Computed values

compound & case & method & remark & result \\
\hline
non-crystalline Ga-Zn oxide of metal composition Ga:Zn = 2:1 & O atom (bonded to 3 Ga; 2.93 Å from the defect) at interstitial H (charge +1; as a hydroxyl; nearest metals Ga at 2.3 Å, Ga at 2.6 Å, Ga at 2.7 Å, Ga at 3.1 Å and Ga at 3.3 Å) & DFT-r2SCAN & such values missed their lab check; a learned potential made the glass; includes a lasting rearrangement of the glass & nuclear quadrupole coupling constant C_Q of ¹⁷O 5.60 MHz; electric-field-gradient (EFG) asymmetry η 0.20 \\
non-crystalline Ga-Zn oxide of metal composition Ga:Zn = 5:1 & O atom (bonded to 3 Ga and 1 Zn; to 2 Ga and 1 Zn without the defect; 2.54 Å from the defect) at an O vacancy with one H 2.0 Å away (charge -1; as H on metal; the missing O was bonded to 3 Ga; the metals nearest to the vacant site are Ga at 1.2 Å, Ga at 1.5 Å, Ga at 2.9 Å, Ga at 3.3 Å and Ga at 3.5 Å) & LAK on r2SCAN geometries & such values missed their lab check; a learned potential made the glass; metals trap two of the electrons; includes a lasting rearrangement of the glass & nuclear quadrupole coupling constant C_Q of ¹⁷O 2.42 MHz \\
a-InGaZnO (In:Ga:Zn = 2:3:1) & O atom (bonded to 2 In and 1 Ga at 1.81 to 2.18 Å), defect-free, quenched sample 7 & DFT-r2SCAN & such values missed their lab check; a learned potential made the glass & nuclear quadrupole coupling constant C_Q of ¹⁷O 4.60 MHz; electric-field-gradient (EFG) asymmetry η 0.71 \\
non-crystalline Ga-Zn oxide of metal composition Ga:Zn = 1:5 & O atom (bonded to 4 Zn; 3.95 Å from the defect) at an O vacancy holding one H (charge -1; as H on metal; the missing O was bonded to 1 Ga and 3 Zn; nearest metals Ga at 1.6 Å, Zn at 1.7 Å, Zn at 2.1 Å, Zn at 2.2 Å and Zn at 3.0 Å) & DFT-r2SCAN & such values missed their lab check; a learned potential made the glass; it may ionize in a larger cell; metals trap two of the electrons, and in HSE06 such forms are almost never as stable as charge +1 & nuclear quadrupole coupling constant C_Q of ¹⁷O 2.50 MHz; electric-field-gradient (EFG) asymmetry η 0.71 \\
amorphous In-Zn oxide (In:Zn = 2:1) & O atom (bonded to 4 In; 2.92 Å from the defect) at an O vacancy holding two H (charge +2; as one H on metal and a hydroxyl; the missing O was bonded to 2 In and 2 Zn; nearest metals Zn at 2.2 Å, In at 2.2 Å, Zn at 2.3 Å, In at 2.6 Å and In at 2.9 Å) & DFT-r2SCAN & such values missed their lab check; a learned potential made the glass; includes a lasting rearrangement of the glass & nuclear quadrupole coupling constant C_Q of ¹⁷O 2.05 MHz; electric-field-gradient (EFG) asymmetry η 0.72 \\
a-InGaZnO (In:Ga:Zn = 10:1:1) & O atom (bonded to 3 In at 2.11 to 2.27 Å), defect-free, quenched sample 7 & HSE06 on r2SCAN geometries & such values missed their lab check; a learned potential made the glass & nuclear quadrupole coupling constant C_Q of ¹⁷O -3.32 MHz \\
a-InGaZnO (In:Ga:Zn = 3:2:1) & O atom (bonded to 1 In and 2 Zn at 1.89 to 2.00 Å), defect-free, quenched sample 8 & DFT-r2SCAN & such values missed their lab check; a learned potential made the glass; the sign means little, as η is near 1 & nuclear quadrupole coupling constant C_Q of ¹⁷O 4.39 MHz; electric-field-gradient (EFG) asymmetry η 0.96 \\
Ga$_{2}$O$_{3}$ in the amorphous phase & O atom (bonded to 3 Ga; 2.61 Å from the defect) at an O vacancy (charge 0; the missing O was bonded to 3 Ga; nearest metals Ga at 1.6 Å, Ga at 1.6 Å, Ga at 2.7 Å, Ga at 3.1 Å and Ga at 3.6 Å) & DFT-r2SCAN & such values missed their lab check; a learned potential made the glass & nuclear quadrupole coupling constant C_Q of ¹⁷O 5.18 MHz; electric-field-gradient (EFG) asymmetry η 0.39 \\
non-crystalline Ga-Zn oxide of metal composition Ga:Zn = 1:2 & O atom (bonded to 1 Ga and 3 Zn at 1.84 to 2.09 Å) (the higher in coupling of 2 such), defect-free, quenched sample 3 & HSE06 on r2SCAN geometries & such values missed their lab check; a learned potential made the glass & nuclear quadrupole coupling constant C_Q of ¹⁷O 3.17 MHz \\
a-InGaZnO (In:Ga:Zn = 3:1:2) & O atom (bonded to 2 In and 2 Zn; 3.45 Å from the defect) at interstitial H (charge -1; as a hydroxyl; nearest metals Ga at 2.6 Å, In at 2.7 Å, In at 2.7 Å, Zn at 2.8 Å and Zn at 2.8 Å) & DFT-r2SCAN & such values missed their lab check; a learned potential made the glass; metals trap two of the electrons, and in HSE06 such forms are almost never as stable as charge +1; includes a lasting rearrangement of the glass; the sign means little, as η is near 1 & nuclear quadrupole coupling constant C_Q of ¹⁷O -2.83 MHz; electric-field-gradient (EFG) asymmetry η 0.93 \\
non-crystalline In-Ga oxide of metal composition In:Ga = 2:1 & O atom (bonded to 3 In and 1 Ga at 1.89 to 2.41 Å), defect-free, quenched sample 3 & HSE06 on r2SCAN geometries & such values missed their lab check; a learned potential made the glass & nuclear quadrupole coupling constant C_Q of ¹⁷O 2.94 MHz \\
non-crystalline In-Ga oxide of metal composition In:Ga = 1:1 & O atom (bonded to 2 In and 1 Ga; 3.72 Å from the defect) at an O vacancy holding one H (charge -1; as H on metal; the missing O was bonded to 3 In and 1 Ga; nearest metals In at 1.6 Å, Ga at 1.7 Å, In at 2.4 Å, In at 2.4 Å and Ga at 3.6 Å) & LAK on r2SCAN geometries & such values missed their lab check; a learned potential made the glass; metals trap two of the electrons, and in HSE06 such forms are almost never as stable as charge +1 & nuclear quadrupole coupling constant C_Q of ¹⁷O 4.18 MHz \\
amorphous In-Zn oxide (In:Zn = 5:1) & O atom (neighbours In at 2.10 Å (which has 5 O), In at 2.14 Å (5 O), In at 2.19 Å (5 O); 3.18 Å from the defect) at an O vacancy (charge +2; the missing O was bonded to 3 In; nearest metals In at 2.3 Å, In at 2.5 Å, In at 3.2 Å, In at 3.6 Å and In at 3.7 Å) & HSE06 on r2SCAN geometries & such values missed their lab check; a learned potential made the glass; includes a lasting rearrangement of the glass; the sign means little, as η is near 1 & nuclear quadrupole coupling constant C_Q of ¹⁷O 4.55 MHz; electric-field-gradient (EFG) asymmetry η 0.98 \\
non-crystalline Ga-Zn oxide of metal composition Ga:Zn = 1:1 & O atom (bonded to 2 Ga and 1 Zn at 1.86 to 2.04 Å), defect-free, quenched sample 6 & HSE06 on r2SCAN geometries & such values missed their lab check; a learned potential made the glass & nuclear quadrupole coupling constant C_Q of ¹⁷O 4.71 MHz \\
non-crystalline In-Ga oxide of metal composition In:Ga = 1:2 & O atom (bonded to 1 In and 2 Ga; 2.72 Å from the defect) at interstitial H (charge -1; as H on metal; nearest metals Ga at 1.6 Å, Ga at 2.2 Å, Ga at 2.6 Å, In at 2.8 Å and Ga at 3.1 Å) & HSE06 on r2SCAN geometries & such values missed their lab check; a learned potential made the glass; usually not the lowest form at this charge & nuclear quadrupole coupling constant C_Q of ¹⁷O -4.80 MHz \\
a-InGaZnO (In:Ga:Zn = 3:1:1) & O atom (bonded to 2 In and 1 Ga; 3.50 Å from the defect) at interstitial H (charge -1; as a hydroxyl; nearest metals Ga at 2.4 Å, Ga at 2.4 Å, In at 3.0 Å, In at 3.0 Å and Zn at 3.3 Å) & DFT-r2SCAN & such values missed their lab check; a learned potential made the glass; metals trap two of the electrons, and in HSE06 such forms are almost never as stable as charge +1; includes a lasting rearrangement of the glass & nuclear quadrupole coupling constant C_Q of ¹⁷O 5.44 MHz; electric-field-gradient (EFG) asymmetry η 0.46 \\
amorphous In-Ga oxide (In:Ga = 1:5) & O atom (bonded to 1 In and 2 Ga; 3.91 Å from the defect) at interstitial H (charge -1; as a hydroxyl; nearest metals Ga at 2.2 Å, Ga at 2.3 Å, In at 2.7 Å, Ga at 3.3 Å and Ga at 3.6 Å) & LAK on r2SCAN geometries & such values missed their lab check; a learned potential made the glass; the structure isn't a minimum in HSE06; it may ionize in a larger cell; metals trap two of the electrons, and in HSE06 such forms are almost never as stable as charge +1 & nuclear quadrupole coupling constant C_Q of ¹⁷O 4.90 MHz \\
a-InGaZnO (In:Ga:Zn = 1:4:1) & O atom (bonded to 2 In, 1 Ga and 1 Zn; to 2 In and 1 Ga without the defect; 2.63 Å from the defect) at interstitial H (charge -1; as a hydroxyl; nearest metals Ga at 2.4 Å, Zn at 2.5 Å, Ga at 2.8 Å, In at 2.8 Å and Zn at 3.0 Å) & LAK on r2SCAN geometries & such values missed their lab check; a learned potential made the glass; metals trap two of the electrons, and in HSE06 such forms are almost never as stable as charge +1 & nuclear quadrupole coupling constant C_Q of ¹⁷O 4.00 MHz \\
a-InGaZnO (In:Ga:Zn = 5:1:6) & O atom (bonded to 2 In and 1 Zn at 1.91 to 2.16 Å), defect-free, quenched sample 7 & HSE06 on r2SCAN geometries & such values missed their lab check; a learned potential made the glass & nuclear quadrupole coupling constant C_Q of ¹⁷O 4.39 MHz \\
InGaZnO$_{4}$ in the amorphous phase & O atom (bonded to 1 In, 1 Ga and 2 Zn; 3.51 Å from the defect) at interstitial H (charge +1; as a hydroxyl; nearest metals Zn at 2.6 Å, In at 2.6 Å, Ga at 2.6 Å, In at 2.7 Å and Zn at 2.8 Å) & DFT-r2SCAN & such values missed their lab check; a learned potential made the glass; includes a lasting rearrangement of the glass & nuclear quadrupole coupling constant C_Q of ¹⁷O 3.18 MHz; electric-field-gradient (EFG) asymmetry η 0.30 \\
a-InGaZnO (In:Ga:Zn = 4:1:1) & O atom (bonded to 4 In; 3.35 Å from the defect) at an O vacancy (charge 0; the missing O was bonded to 4 In; nearest metals In at 1.8 Å, In at 2.0 Å, In at 2.4 Å, In at 2.7 Å and In at 3.6 Å) & DFT-r2SCAN & such values missed their lab check; a learned potential made the glass; it may ionize in a larger cell & nuclear quadrupole coupling constant C_Q of ¹⁷O -2.70 MHz; electric-field-gradient (EFG) asymmetry η 0.74 \\
non-crystalline In-Zn oxide of metal composition In:Zn = 1:2 & O atom (bonded to 1 In and 3 Zn; 2.98 Å from the defect) at an O vacancy with one H 3.9 Å away (charge -1; as H on metal; the missing O was bonded to 1 In and 3 Zn; the metals nearest to the vacant site are In at 1.7 Å, Zn at 1.8 Å, In at 2.4 Å, In at 2.5 Å and Zn at 3.2 Å) & LAK on r2SCAN geometries & such values missed their lab check; a learned potential made the glass; it may ionize in a larger cell; metals trap two of the electrons, and in HSE06 such forms are almost never as stable as charge +1; includes a lasting rearrangement of the glass & nuclear quadrupole coupling constant C_Q of ¹⁷O -1.29 MHz \\
amorphous In-Ga oxide (In:Ga = 3:1) & O atom (bonded to 4 In; 3.53 Å from the defect) at interstitial H (charge +1; as a hydroxyl; nearest metals In at 2.7 Å, In at 2.7 Å, In at 2.8 Å, In at 2.9 Å and In at 3.0 Å) & DFT-r2SCAN & such values missed their lab check; a learned potential made the glass; includes a lasting rearrangement of the glass & nuclear quadrupole coupling constant C_Q of ¹⁷O -1.27 MHz; electric-field-gradient (EFG) asymmetry η 0.32 \\
non-crystalline In-Zn oxide of metal composition In:Zn = 1:3 & O atom (bonded to 2 In and 2 Zn; 3.14 Å from the defect) at an O vacancy (charge 0; the missing O was bonded to 4 Zn; nearest metals Zn at 1.6 Å, Zn at 1.8 Å, Zn at 1.9 Å, Zn at 2.1 Å and Zn at 3.5 Å) & HSE06 on r2SCAN geometries & such values missed their lab check; a learned potential made the glass & nuclear quadrupole coupling constant C_Q of ¹⁷O 2.91 MHz \\